DFT (PBE) gives SiGeO4 (space group F-43m) (remark: doubtful: it includes the strain energy of another functional's geometry) an energy relative to the composition-weighted average of SiO2 and GeO2 in their Fd-3m forms of 5.558 meV per atom.